Calculated properties

transition-state theory on r²SCAN+rVV10 gives the reaction S-S + HBr → S-Br + H-S of one molecule with one S-S bond in amorphous-phase GeS2 (at one 2.06 Å bond picked for a low product, with the attacked S bonded to 1 S and 1 Ge, and the leaving S to 1 S and 1 Ge at an angle of 114° to the bond) (remark: not checked against measurements; a learned potential made the glass; no tunnelling or back reaction) a log₁₀(k0/s⁻¹) at 25 °C, with the zero-point term absorbed into the prefactor k0 of 10.5, a base-10 logarithm of the unimolecular rate constant in s⁻¹ for reaction of the pre-reactive complex at 400 °C of -2.5, a common logarithm of the rate per bond in s⁻¹ at sorption equilibrium with 1 bar of gas at 400 °C of -4.8, a log₁₀(k0/s⁻¹) at 400 °C, with the zero-point term absorbed into the prefactor k0 of 10.7, a base-10 logarithm of the unimolecular rate constant in s⁻¹ for reaction of the pre-reactive complex at 900 °C of 3.1 and a common logarithm of the rate per bond in s⁻¹ at sorption equilibrium with 1 bar of gas at 900 °C of -0.4.

transition-state theory on r²SCAN+rVV10 predicts that the reaction Si-C + CH3OH → Si-OCH3 + H-C of one molecule with one Si-C bond in Si40C44H60 model of a-SiC:H at 42 at% H (one site picked for a low TS, d(Si–C) = 1.88 Å, CN(attacked Si) = 4 C, CN(leaving C) = 4 Si, ∠Si–C–Si = 85°, 119°, 137° to the bond) (remark: not checked against measurements; the glass is a bond-switching model; other bonds change too; the attacked bond doesn't fully break; no tunnelling or back reaction) has a log₁₀(k0/s⁻¹) at 900 °C, with the zero-point term absorbed into the prefactor k0 of 12.9.

transition-state theory on r²SCAN+rVV10 predicts that the reaction Si-O + H2 → Si-H + H-O of one molecule with one Si-O bond in densified amorphous SiO2 (at one 1.61 Å bond picked as typical, with the attacked Si bonded to 4 O, and the leaving O to 2 Si at an angle of 142° to the bond) (remark: not checked against measurements; the glass is a bond-switching model; no tunnelling or back reaction) has a log₁₀(k0/s⁻¹) at 900 °C, with the zero-point term absorbed into the prefactor k0 of 10.3.

transition-state theory on r²SCAN+rVV10 gives the reaction Si-O + HCl → Si-Cl + H-O of one molecule with one Si-O bond in amorphous SiOCN with 11% H (modelled as Si40O40N18C10H14) (at one 1.62 Å bond picked for a low transition state, with the attacked Si bonded to 3 O and 1 N, and the leaving O to 2 Si at an angle of 111° to the bond) (remark: not checked against measurements; the glass is a bond-switching model; rough, as the saddle's unstable mode wasn't resolved; the attacked bond doesn't fully break; no tunnelling or back reaction) a log₁₀(k0/s⁻¹) at 25 °C, with the zero-point term absorbed into the prefactor k0 of 10.8, a base-10 logarithm of the unimolecular rate constant in s⁻¹ for reaction of the pre-reactive complex at 400 °C of 4.7, a common logarithm of the rate per bond in s⁻¹ at sorption equilibrium with 1 bar of gas at 400 °C of 0.0, a log₁₀(k0/s⁻¹) at 400 °C, with the zero-point term absorbed into the prefactor k0 of 11.7, a base-10 logarithm of the unimolecular rate constant in s⁻¹ for reaction of the pre-reactive complex at 900 °C of 8.0 and a common logarithm of the rate per bond in s⁻¹ at sorption equilibrium with 1 bar of gas at 900 °C of 2.2.

transition-state theory on r²SCAN+rVV10 gives the reaction As-Se + HF → As-F + H-Se of one molecule with one As-Se bond in amorphous As2Se3 (at one 2.41 Å bond picked as typical, with the attacked As bonded to 3 Se, and the leaving Se to 2 As at an angle of 94° to the bond) (remark: not checked against measurements; a learned potential made the glass; the highest of 2 saddles; no tunnelling or back reaction) a log₁₀(k0/s⁻¹) at 25 °C, with the zero-point term absorbed into the prefactor k0 of 13.3, a base-10 logarithm of the unimolecular rate constant in s⁻¹ for reaction of the pre-reactive complex at 400 °C of 2.3, a common logarithm of the rate per bond in s⁻¹ at sorption equilibrium with 1 bar of gas at 400 °C of -1.1, a log₁₀(k0/s⁻¹) at 400 °C, with the zero-point term absorbed into the prefactor k0 of 12.7, a base-10 logarithm of the unimolecular rate constant in s⁻¹ for reaction of the pre-reactive complex at 900 °C of 6.5 and a common logarithm of the rate per bond in s⁻¹ at sorption equilibrium with 1 bar of gas at 900 °C of 2.0.

transition-state theory on r²SCAN+rVV10 gives the reaction Si-C + HCl → Si-Cl + H-C of one molecule with one Si-C bond in silicon oxycarbide (amorphous, 9 at% C, 0 at% H, model formula Si42C10O64) (for a single site chosen for its low-energy transition state, bond length 1.97 Å, the Si under attack bound to 2 O and 2 C and the departing C to 4 Si, Si–C–Si angles to the bond 84°, 104° and 129°) (remark: not checked against measurements; the glass is a bond-switching model; no tunnelling or back reaction) a log₁₀(k0/s⁻¹) at 25 °C, with the zero-point term absorbed into the prefactor k0 of 13.1, a base-10 logarithm of the unimolecular rate constant in s⁻¹ for reaction of the pre-reactive complex at 400 °C of 1.5, a common logarithm of the rate per bond in s⁻¹ at sorption equilibrium with 1 bar of gas at 400 °C of -2.9, a log₁₀(k0/s⁻¹) at 400 °C, with the zero-point term absorbed into the prefactor k0 of 12.4, a base-10 logarithm of the unimolecular rate constant in s⁻¹ for reaction of the pre-reactive complex at 900 °C of 5.9 and a common logarithm of the rate per bond in s⁻¹ at sorption equilibrium with 1 bar of gas at 900 °C of 0.8.

transition-state theory on r²SCAN+rVV10 predicts that the reaction Hf-N + H2 → Hf-H + H-N of one molecule with one Hf-N bond in amorphous-phase Hf2Si2O5N2 (for a single 2.05 Å bond selected for its low transition-state energy, attacked Hf coordinated by 4 O and 1 N, leaving N by 1 Si and 2 Hf at 99° and 122° to that bond) (remark: not checked against measurements; a learned potential made the glass; the attacked bond doesn't fully break; no tunnelling or back reaction) has a log₁₀(k0/s⁻¹) at 25 °C, with the zero-point term absorbed into the prefactor k0 of 13.8, a log₁₀(k0/s⁻¹) at 400 °C, with the zero-point term absorbed into the prefactor k0 of 13.3 and a log₁₀(k0/s⁻¹) at 900 °C, with the zero-point term absorbed into the prefactor k0 of 13.1.

transition-state theory on r²SCAN+rVV10 predicts that the reaction Ge-Ge + HCl → Ge-Cl + H-Ge of one molecule with one Ge-Ge bond in amorphous-phase GeSe (one 2.5 Å bond taken as representative, with the attacked Ge bonded to 3 Se and 1 Ge and the leaving Ge bonded to 4 Ge at angles of 82°, 107° and 112° to the bond) (remark: not checked against measurements; a learned potential made the glass; other bonds change too; no tunnelling or back reaction) has a log₁₀(k0/s⁻¹) at 900 °C, with the zero-point term absorbed into the prefactor k0 of 13.8.

transition-state theory on r²SCAN+rVV10 predicts that the reaction Al-O + CH3OH → Al-OCH3 + H-O of one molecule with one Al-O bond in amorphous-phase LaAlO3 (single representative site, bond length 1.75 Å, nearest neighbors 4 O for the attacked Al and 2 Al and 2 La for the leaving O, whose other bonds lie at 85°, 121° and 126° to the breaking bond) (remark: not checked against measurements; a learned potential made the glass; other bonds change too; includes the molecule's move from another atom, where it may react more easily; the attacked bond doesn't fully break; a higher saddle may lie on the way; no tunnelling or back reaction) has a log₁₀(k0/s⁻¹) at 25 °C, with the zero-point term absorbed into the prefactor k0 of 13.3, a log₁₀(k0/s⁻¹) at 400 °C, with the zero-point term absorbed into the prefactor k0 of 13.3 and a log₁₀(k0/s⁻¹) at 900 °C, with the zero-point term absorbed into the prefactor k0 of 13.3.

transition-state theory on r²SCAN+rVV10 predicts that the reaction Si-Si + NH3 → Si-NH2 + H-Si of one molecule with one Si-Si bond in glassy SiO_x at x = 1.75 (Si40O70 structural model) (one 2.37 Å bond screened for low saddle-point energy, nearest neighbours 2 O plus 2 Si for the attacked Si and 3 O plus 1 Si for the leaving Si, whose remaining bonds lie 103°, 112° and 117° from this one) (remark: not checked against measurements; the glass is a bond-switching model; other bonds change too; no tunnelling or back reaction) has a log₁₀(k0/s⁻¹) at 25 °C, with the zero-point term absorbed into the prefactor k0 of 15.6, a base-10 logarithm of the unimolecular rate constant in s⁻¹ for reaction of the pre-reactive complex at 400 °C of -4.9, a common logarithm of the rate per bond in s⁻¹ at sorption equilibrium with 1 bar of gas at 400 °C of -10.2, a log₁₀(k0/s⁻¹) at 400 °C, with the zero-point term absorbed into the prefactor k0 of 14.1, a base-10 logarithm of the unimolecular rate constant in s⁻¹ for reaction of the pre-reactive complex at 900 °C of 2.8 and a common logarithm of the rate per bond in s⁻¹ at sorption equilibrium with 1 bar of gas at 900 °C of -3.4.

transition-state theory on r²SCAN+rVV10 predicts that the reaction Ge-O + HBr → Ge-Br + H-O of one molecule with one Ge-O bond in amorphous-phase GeO2 (one site chosen for a low-lying TS, d(Ge–O) = 1.75 Å, ∠Ge–O–Ge = 127°, 4 O on the attacked Ge, 2 Ge on the leaving O) (remark: not checked against measurements; a learned potential made the glass; the highest of 2 saddles; no tunnelling or back reaction) has a log₁₀(k0/s⁻¹) at 25 °C, with the zero-point term absorbed into the prefactor k0 of 12.3, a base-10 logarithm of the unimolecular rate constant in s⁻¹ for reaction of the pre-reactive complex at 400 °C of 8.6, a common logarithm of the rate per bond in s⁻¹ at sorption equilibrium with 1 bar of gas at 400 °C of 5.3, a log₁₀(k0/s⁻¹) at 400 °C, with the zero-point term absorbed into the prefactor k0 of 12.0, a base-10 logarithm of the unimolecular rate constant in s⁻¹ for reaction of the pre-reactive complex at 900 °C of 9.9 and a common logarithm of the rate per bond in s⁻¹ at sorption equilibrium with 1 bar of gas at 900 °C of 5.4.

transition-state theory on r²SCAN+rVV10 gives the reaction Si-O + H2S → Si-SH + H-O of one molecule with one Si-O bond in amorphous Si28B6P4O75 (BPSG, 3 B : 2 P : 14 Si) (for one representative 1.62 Å Si–O bond, attacked Si coordinated by 4 O, leaving O by 2 Si, Si–O–Si angle 143°) (remark: not checked against measurements; the glass is a bond-switching model; rough, as the saddle's unstable mode wasn't resolved; no tunnelling or back reaction) a log₁₀(k0/s⁻¹) at 900 °C, with the zero-point term absorbed into the prefactor k0 of 11.8.

transition-state theory on r²SCAN+rVV10 predicts that the reaction Si-O + H2S → Si-SH + H-O of one molecule with one Si-O bond in Si22C22O33H66 model of organosilicate glass (SiCOH) with a methyl-to-silicon ratio of 1 (a single typical 1.63 Å bond between the attacked Si (bound to 3 O, 1 C) and the leaving O (bound to 2 Si, bond angle 133°)) (remark: not checked against measurements; the glass is a bond-switching model; rough, as the saddle's unstable mode wasn't resolved; no tunnelling or back reaction) has a log₁₀(k0/s⁻¹) at 25 °C, with the zero-point term absorbed into the prefactor k0 of 11.6, a base-10 logarithm of the unimolecular rate constant in s⁻¹ for reaction of the pre-reactive complex at 400 °C of -1.4, a common logarithm of the rate per bond in s⁻¹ at sorption equilibrium with 1 bar of gas at 400 °C of -9.2, a log₁₀(k0/s⁻¹) at 400 °C, with the zero-point term absorbed into the prefactor k0 of 11.7, a base-10 logarithm of the unimolecular rate constant in s⁻¹ for reaction of the pre-reactive complex at 900 °C of 4.2 and a common logarithm of the rate per bond in s⁻¹ at sorption equilibrium with 1 bar of gas at 900 °C of -3.2.

transition-state theory on r²SCAN+rVV10 gives the reaction Si-C + CH3OH → Si-OCH3 + H-C of one molecule with one Si-C bond in organosilicate glass (SiCOH) with 25% of its bridges as Si-CH2-Si (Si32C16O48H32 model) (attack on Si bonded to 3 O and 1 C, cleaving one 1.84 Å bond to C that carries 2 H and 2 Si, at 106°, 111° and 117° to that bond, site chosen for low product energy) (remark: not checked against measurements; the glass is a bond-switching model; no tunnelling or back reaction) a log₁₀(k0/s⁻¹) at 25 °C, with the zero-point term absorbed into the prefactor k0 of 13.1, a base-10 logarithm of the unimolecular rate constant in s⁻¹ for reaction of the pre-reactive complex at 400 °C of -5.1, a common logarithm of the rate per bond in s⁻¹ at sorption equilibrium with 1 bar of gas at 400 °C of -7.9, a log₁₀(k0/s⁻¹) at 400 °C, with the zero-point term absorbed into the prefactor k0 of 12.0, a base-10 logarithm of the unimolecular rate constant in s⁻¹ for reaction of the pre-reactive complex at 900 °C of 1.9 and a common logarithm of the rate per bond in s⁻¹ at sorption equilibrium with 1 bar of gas at 900 °C of -2.6.

transition-state theory on r²SCAN+rVV10 gives the reaction Ga-O + H2O → Ga-OH + H-O of one molecule with one Ga-O bond in amorphous-phase InGaZnO4 (at a typical 1.87 Å Ga–O bond (attacked Ga with CN = 5 to O, leaving O bound to 1 Ga + 2 Zn + 1 In, angles 103°, 106° and 131° to the bond)) (remark: not checked against measurements; a learned potential made the glass; other bonds change too; includes the molecule's move from another atom, where it may react more easily; rough, as the saddle's unstable mode wasn't resolved; the attacked bond doesn't fully break; no tunnelling or back reaction) a log₁₀(k0/s⁻¹) at 25 °C, with the zero-point term absorbed into the prefactor k0 of 12.5, a log₁₀(k0/s⁻¹) at 400 °C, with the zero-point term absorbed into the prefactor k0 of 12.5 and a log₁₀(k0/s⁻¹) at 900 °C, with the zero-point term absorbed into the prefactor k0 of 12.5.

transition-state theory on r²SCAN+rVV10 predicts that the reaction Si-CH3 + HBr → Si-Br + CH4 of one molecule with one Si-CH3 bond in porous organosilica glass (SiCOH) with Me/Si = 2/3 (simulation cell: Si27C18O45H54) (for one representative 1.84 Å Si–C bond, attacked Si coordinated by 3 O and 1 C, leaving C by 3 H and 1 Si, at 110°, 111° and 111° to the breaking bond) (remark: not checked against measurements; the glass is a bond-switching model; no tunnelling or back reaction) has a log₁₀(k0/s⁻¹) at 25 °C, with the zero-point term absorbed into the prefactor k0 of 11.8, a base-10 logarithm of the unimolecular rate constant in s⁻¹ for reaction of the pre-reactive complex at 400 °C of -1.8, a common logarithm of the rate per bond in s⁻¹ at sorption equilibrium with 1 bar of gas at 400 °C of -6.3, a log₁₀(k0/s⁻¹) at 400 °C, with the zero-point term absorbed into the prefactor k0 of 12.1, a base-10 logarithm of the unimolecular rate constant in s⁻¹ for reaction of the pre-reactive complex at 900 °C of 4.2 and a common logarithm of the rate per bond in s⁻¹ at sorption equilibrium with 1 bar of gas at 900 °C of -1.2.

transition-state theory on r²SCAN+rVV10 gives the reaction Si-OH + CH3OH → Si-OCH3 + H2O of one molecule with one Si-OH bond in a-SiO2 (1 OH per 6 Si, Si36O75H6 supercell) (at a representative 1.61 Å Si–O bond, with the attacked Si coordinated by 4 O, and the leaving O by 1 H and 1 Si at 127° to that bond) (remark: not checked against measurements; the glass is a bond-switching model; the highest of 2 saddles; a higher saddle may lie on the way; no tunnelling or back reaction) a log₁₀(k0/s⁻¹) at 25 °C, with the zero-point term absorbed into the prefactor k0 of 12.5, a base-10 logarithm of the unimolecular rate constant in s⁻¹ for reaction of the pre-reactive complex at 400 °C of 0.2, a common logarithm of the rate per bond in s⁻¹ at sorption equilibrium with 1 bar of gas at 400 °C of -4.0, a log₁₀(k0/s⁻¹) at 400 °C, with the zero-point term absorbed into the prefactor k0 of 11.7, a base-10 logarithm of the unimolecular rate constant in s⁻¹ for reaction of the pre-reactive complex at 900 °C of 4.8 and a common logarithm of the rate per bond in s⁻¹ at sorption equilibrium with 1 bar of gas at 900 °C of -0.6.

transition-state theory on r²SCAN+rVV10 predicts that the reaction Ge-Se + HBr → Ge-Br + H-Se of one molecule with one Ge-Se bond in amorphous-phase GeSe2 (one representative bond, d(Ge–Se) = 2.65 Å, forming ∠Ge–Se–Ge = 97° and 105°, attacked Ge bound to 3 Se, leaving Se to 3 Ge) (remark: not checked against measurements; a learned potential made the glass; the attacked bond doesn't fully break; no tunnelling or back reaction) has a log₁₀(k0/s⁻¹) at 25 °C, with the zero-point term absorbed into the prefactor k0 of 13.1, a base-10 logarithm of the unimolecular rate constant in s⁻¹ for reaction of the pre-reactive complex at 400 °C of 5.6, a common logarithm of the rate per bond in s⁻¹ at sorption equilibrium with 1 bar of gas at 400 °C of -2.5, a log₁₀(k0/s⁻¹) at 400 °C, with the zero-point term absorbed into the prefactor k0 of 13.0, a base-10 logarithm of the unimolecular rate constant in s⁻¹ for reaction of the pre-reactive complex at 900 °C of 8.8 and a common logarithm of the rate per bond in s⁻¹ at sorption equilibrium with 1 bar of gas at 900 °C of 1.2.

transition-state theory on r²SCAN+rVV10 predicts that the reaction Ga-O + H2S → Ga-SH + H-O of one molecule with one Ga-O bond in amorphous-phase Ga2O3 (for cleavage of one 1.91 Å bond selected for a low transition-state energy, where the attacked Ga has 5 O neighbors and the departing O has 3 Ga neighbors, with angles of 120° and 121° to the bond at that O) (remark: not checked against measurements; a learned potential made the glass; other bonds change too; rough, as the saddle's unstable mode wasn't resolved; the attacked bond doesn't fully break; no tunnelling or back reaction) has a log₁₀(k0/s⁻¹) at 25 °C, with the zero-point term absorbed into the prefactor k0 of 12.6, a log₁₀(k0/s⁻¹) at 400 °C, with the zero-point term absorbed into the prefactor k0 of 12.6 and a log₁₀(k0/s⁻¹) at 900 °C, with the zero-point term absorbed into the prefactor k0 of 12.6.